amorphous gallium-zinc oxide (1:5 Ga:Zn), O atom (bonded to 1 Ga and 3 Zn at 1.87 to 2.06 Å) (the lower in coupling of 2 such), non-defective cell, melt-quench realization 1; LAK on r²SCAN geometries (remark: such values missed their lab check; a learned potential made the glass); quadrupole coupling C_Q of ¹⁷O -1.93 MHz
the gas-phase dissociative ionization e⁻ + InH3(NMe3) → InH2(NMe3) + H⁺ + 2 e⁻; CCSD(T)//ωB97X-D3(BJ) (remark: not checked against measurements); thermochemical threshold energy at 0 K 16.80 eV
uncovered (110) face of molybdenum, C atom (bonded to O and Mo, and to 3 Mo of the surface; C-O 1.25 Å, C-Mo 2.26 Å, C-surface Mo 2.07 to 2.62 Å) of intact adsorbed Mo(CO)6, surface concentration Γ = 0.89 nm⁻²; r²SCAN ΔSCF on r²SCAN+rVV10 geometries (remark: its lab check passed, but had no case like this; partly dissociated, with a bond stretched by over 18%); core-level C 1s binding energy (from the Fermi level, calibrated to one measured line) 284.92 eV
4H-SiC(0001) surface with one OH group bonded to each topmost Si, MoO2Cl2 adsorbed, cell footprint 0.98 nm²; transition-state theory on optB88-vdW//r²SCAN+rVV10 (remark: not checked against measurements; on the hexagonally stacked one of this polytype's two terraces); log10 of the rate constant of molecular desorption in s⁻¹ (150 °C) 11.9; log10 of the rate constant of molecular desorption in s⁻¹ (250 °C) 12.8
the gas-phase ion-pair formation e⁻ + GeMe3(CH2tBu) → GeMe2(CH2tBu)⁺ + CH3⁻ + e⁻; r²SCAN-D4//ωB97X-D3(BJ) (remark: not checked against measurements); thermochemical threshold energy at 0 K 9.32 eV
bare Co(0001), surface Co atom (bonded to H and 9 Co, and to Si of the adsorbate; 0.1 Å above the adsorbate-free surface's top heavy atom) beside reacted SiH(NMe2)3 (split into C6H18N3Si (on Co) and H (on Co)), coverage 1.19 per nm²; r²SCAN+rVV10 (remark: other products may be lower); bond length Co-H 1.67 Å; shortest bond length Co-Co 2.46 Å; longest bond length Co-Co 2.51 Å; bond length Co-Si (to the adsorbate) 2.31 Å
amorphous InGaZnO4 (cooled at 270 K/ps), O atom (bonded to 2 In and 1 Zn; 3.64 Å from the defect) at interstitial H (charge +1; as a hydroxyl; nearest metals Zn at 2.4 Å, Zn at 2.6 Å, In at 2.7 Å, Ga at 3.0 Å and In at 3.0 Å); HSE06 on r²SCAN geometries (remark: such values missed their lab check; a learned potential made the glass; includes a lasting rearrangement of the glass); quadrupole coupling C_Q of ¹⁷O 5.92 MHz
gaseous W(OH)2, name: dihydroxotungsten; ωB97M-V//ωB97X-D3(BJ) (remark: not checked against measurements); anion vertical detachment energy 1.42 eV
single Rh adatom on bare CoSi2(111), ending in a Si-Co-Si trilayer; r²SCAN+rVV10; distance to the nearest Si atom (at its lowest site) 2.34 Å; height above the clean surface's outermost atom (at its lowest site) 0.78 Å; Bader charge (at its lowest site) -0.78 e; magnitude of its Hirshfeld spin moment (at its lowest site) 0.00 μB
W in Im-3m, free-standing 0.62 nm diameter [100] nanowire, 6 atoms per repeat; RPBE on rescaled r²SCAN geometries; density of states at the Fermi level 1.28 states/(eV atom)
initially clean monoclinic ZrO2(-111) with 5.3 O per nm² each replaced by 2 Br, simulation cell with a 1.33 nm² cross-section parallel to the surface; r²SCAN+rVV10 (remark: a rebuilt layer, which a real surface needn't reach); mean Bader charge before the modification (surface Zr bonded to 1 Br of the added atoms) 2.67 e; mean Bader charge after the modification (surface Zr bonded to 1 Br of the added atoms) 2.64 e; mean length of the intact back bonds to O before the modification (surface Zr bonded to 1 Br of the added atoms) 2.160 Å; mean length of the intact back bonds to O after the modification (surface Zr bonded to 1 Br of the added atoms) 2.146 Å
AlSb, chromium replacing aluminum (CrAl); r²SCAN+rVV10; distance from the Cr atom to its nearest neighbour, Sb (charge +1) 2.66 Å; displacement of the Cr atom from the lattice site (charge +1) 0.12 Å; distance from the Cr atom to its nearest neighbour, Sb (charge 0) 2.65 Å; displacement of the Cr atom from the lattice site (charge 0) 0.05 Å; distance from the Cr atom to its nearest neighbour, Sb (charge -1) 2.67 Å; displacement of the Cr atom from the lattice site (charge -1) 0.01 Å
m-Hf0.5Zr0.5O2 (110) slab in vacuum (P21/c, 12 cation layers), plane-by-plane Hf/Zr ordering, uncovered surfaces; r²SCAN+rVV10 (remark: not checked against measurements); mean cation Bader charge in cation layer 1 (counted from the face with the higher vacuum level) 2.59 e; mean cation Bader charge in cation layer 2 (counted from the face with the higher vacuum level) 2.64 e; mean cation Bader charge in cation layer 3 (counted from the face with the higher vacuum level) 2.66 e; mean cation Bader charge in cation layer 4 (counted from the face with the higher vacuum level) 2.66 e; mean cation Bader charge in cation layer 5 (counted from the face with the higher vacuum level) 2.66 e; mean cation Bader charge in cation layer 6 (counted from the face with the higher vacuum level) 2.66 e
gaseous cyclo[CH(SiH3)CHCHCHCH]; PBE0-D3(BJ); shortest Si-H distance 1.480 Å; longest Si-H distance 1.49 Å; Si-C distance 1.90 Å; shortest C-H distance 1.080 Å; longest C-H distance 1.09 Å; shortest C-C distance 1.350 Å
dissociation of adsorbed C2H5 into CH3CH* and H* on Si-terminated NbSi2(10-12); rev-vdW-DF2; C-H distance in the transition state (breaking bond) 1.65 Å; magnitude of the transition state's imaginary frequency (rigid slab) 1042 cm-1; net Bader charge on the adsorbate in the transition state -1.03 e; zero-point correction to the forward barrier -0.14 eV
ClF3(ads) on Si0.5Ge0.5(100)-(2×1)-H, with two H per dimer, one on each atom, coverage 0.82 × 10¹⁴ cm⁻², molecular state; r²SCAN+rVV10 (remark: one random arrangement of the alloy; at best metastable, as a reacted form is lower in r2SCAN+rVV10); net Bader charge on the adsorbate -0.45 e; vacuum level shift on adsorption 0.80 eV
HCO adsorbed on Co/Si-terminated CoSi(100); optB88-vdW//rev-vdW-DF2 (remark: the same calculation in rev-vdW-DF2 missed its lab check; some starts fell apart, so it may be short-lived); formation energy (against CH4(g), H2O(g) and H2(g)) 1.16 eV
a-Al2O3 slab with 7.2 surface OH per nm², reaction Hf(MeCp)2Me(OMe) → Hf(MeCp)2(OMe)* + Me* (Hf(MeCp)2Me(OMe) = methoxo(methyl)bis(methylcyclopentadienyl)hafnium), lateral cell area 2.22 nm², under 10 Pa of gas; transition-state theory on r²SCAN+rVV10 (remark: this method missed its lab check on sticking probabilities; includes a rearrangement of the surface; one patch of a glass that a learned potential made; the slab has a lower form; with estimated vibrations); log10 of the prefactor of the reaction from the adsorbed state in s⁻¹ (250 °C) 13.2; log10 of the rate constant of the reaction from the adsorbed state in s⁻¹ (250 °C) 3.2
aqueous conversion of [YF(OH)(H2O)6]⁺ (dodecahedral, singlet) to [YF(OH)(H2O)5]⁺ (capped octahedral, singlet), atom balance closed with H2O(liq); LC-ωPBE-D3(BJ)/SMD//B3LYP-D4 with no outer waters (remark: not checked against measurements); standard Gibbs energy change at 25 °C -6.4 kJ/mol
reaction WF3(g) + e⁻ → WF2⁺(g) + F⁻(g) + e⁻; B2GP-PLYP-D3(BJ)//ωB97X-D3(BJ) (remark: not checked against measurements; a ground state's spin is unsure); thermochemical threshold energy at 0 K 10.43 eV
methyl-terminated amorphous SiO2 with residual OH (2.8 Si-CH3 and 1.4 OH per nm²), a model of SiOCH, reaction [C4H11O3Si]* + Ru(tmm)(CO)3 → [C4H11O3Si]Ru(tmm)(CO)2* + CO (Ru(tmm)(CO)3 = tricarbonyl(trimethylenemethane)ruthenium) at a full inhibitor layer of butyltrihydroxysilane (bound by Si(nBu)(OH)3 → SiC4H11O3* + H*; 2.8 per nm²), less one molecule per cell,, lateral cell area 1.45 nm², under 10 Pa of gas; transition-state theory on optB88-vdW//r²SCAN+rVV10 (remark: not checked against measurements; an unconfirmed saddle; one patch of a glass that a learned potential made; the slab may have a lower form; with estimated vibrations); log10 of the net rate per site in s⁻¹, ignoring competing reactions (150 °C) -13.0; log10 of the net rate per site in s⁻¹, ignoring competing reactions (250 °C) -10.7; log10 of the net rate per site in s⁻¹, ignoring competing reactions (350 °C) -9.0
hydrogen-terminated silicon (110) surface with one H atom on each topmost Si, reaction Si-H* + Si2H6 → Si-SiH2(SiH3)* + H2, lateral cell area 1.25 nm², under 10 Pa of gas; transition-state theory on r²SCAN+rVV10 (remark: this method missed its lab check on sticking probabilities; with estimated vibrations); log10 of the net rate per site in s⁻¹, ignoring competing reactions (150 °C) -26.3; log10 of the net rate per site in s⁻¹, ignoring competing reactions (250 °C) -21.0; log10 of the net rate per site in s⁻¹, ignoring competing reactions (350 °C) -17.4; log10 of the net rate per site in s⁻¹, ignoring competing reactions (450 °C) -14.7
CoCp2 adsorbed on bare NiAl(110), coverage 1.08 per nm², intact; r²SCAN+rVV10 (remark: this method missed its lab check); adsorption energy (negative if bound) -1.03 eV
amorphous In-Ga-Zn oxide (In:Ga:Zn = 2:2:1), Ga atom (bonded to 5 O; to 4 O without the defect; 2.66 Å from the defect) at interstitial H (charge -1; as a hydroxyl; nearest metals Zn at 2.3 Å, Zn at 2.4 Å, Ga at 2.7 Å, Zn at 2.7 Å and Ga at 2.7 Å); r2SCAN (remark: such values missed their lab check; a learned potential made the glass; the structure isn't a minimum in HSE06; metals trap two of the electrons, and in HSE06 such forms are almost never as stable as charge +1); quadrupole coupling C_Q of ⁷¹Ga -10.8 MHz; field-gradient asymmetry η 0.45
Pb-alloyed RP Sr2TiO4 (1 Sr → Pb per 4 f.u.), stress-free, space group Cm, the ideal Ruddlesden-Popper cell's axes a ≤ b; PBEsol (remark: the same calculation in r2SCAN+rVV10 missed its lab check; the cell is polar, so this may be a frozen ferroelectric's response); soft-mode frequency along a 119 cm-1; soft-mode frequency along b 121 cm-1; soft-mode frequency along c 203 cm-1; soft-mode share of the ionic permittivity along a 0.14; soft-mode share of the ionic permittivity along b 0.33; soft-mode share of the ionic permittivity along c 0.21
non-crystalline In–Ga–Zn oxide with [In]:[Ga]:[Zn] = 1:2:1, In atom (bonded to 5 O at 2.03 to 2.24 Å), non-defective cell, melt-quench realization 3; r2SCAN (remark: such values missed their lab check, which had only other elements; a learned potential made the glass); quadrupole coupling C_Q of ¹¹⁵In 191 MHz; field-gradient asymmetry η 0.29
a-WSi2, rapidly cooled from the liquid state; LDA on PBEsol geometries (remark: not fully relaxed; a learned potential made the glass); density of states at the Fermi level 0.38 states/(eV atom); energy above the I4/mmm crystal 0.471 eV/atom
the gas-phase dissociation MoCp(allyl)(CO)⁺ → Mo(allyl)(CO) + Cp⁺; ωB97M-V//ωB97X-D3(BJ) (remark: not checked against measurements; a ground state's spin is unsure); dissociation energy at 0 K 6.71 eV
Hf on Ta's site in amorphous Ta36Si14N50, mean over sites; r2SCAN (remark: not checked against measurements; a learned potential made the glass; only 1 site gave a value; sites were chosen for an easy hop of the host's atom); binding energy to a neighbouring Ta vacancy (positive if they attract) 0.51 eV; barrier to hop into a neighbouring Ta vacancy 0.50 eV; activation energy of the vacancy hop relative to Ta's own (barrier difference less binding) -1.01 eV
hydroxylated anatase TiO2(001) carrying 4.7 singly coordinated OH per nm², etch step HBr(g) → Br (on 1 Ti) + H (on 1 O) (HBr splitting its H-Br bond, starting over Ti and O), simulation cell with a 1.28 nm² cross-section parallel to the surface; RPBE//r²SCAN+rVV10 (remark: not checked against measurements; other bonds change too); energy of the same dissociation (from the separated reactants to its lowest product found, which may be bonded otherwise than in the equation) 0.24 eV
reaction Al(C2H5)Br* → AlBr* + C2H5* on Al-terminated γ-TiAl(110); harmonic transition-state theory on r²SCAN+rVV10//rev-vdW-DF2 (remark: the same calculation in rev-vdW-DF2 missed its lab check on barriers; the slab's lower magnetic state isn't used); log10 of the forward rate constant in s⁻¹ (200 °C) 8.1; log10 of the forward rate constant in s⁻¹ (300 °C) 8.8; log10 of the forward rate constant in s⁻¹ (400 °C) 9.2; log10 of the backward rate constant in s⁻¹ (300 °C, per site at unit coverages) 11.9
wurtzite ZnO in P63mc, C on Zn's site, charge +2, C relaxed off the site, no free-carrier scattering, 1e20 defects/cm³; PBEsol (partly with r²SCAN force constants) + T-matrix and Boltzmann transport (remark: the same calculation in r2SCAN missed its lab check on dopants that give free carriers; the longest shear waves are probably too slow; rough, as an atom is too loosely held to be harmonic); mean phonon-defect scattering rate from the mass change alone (0.5 THz) 0.0082 ns⁻¹; mean phonon-defect scattering rate from the mass change alone (1 THz) 0.12 ns⁻¹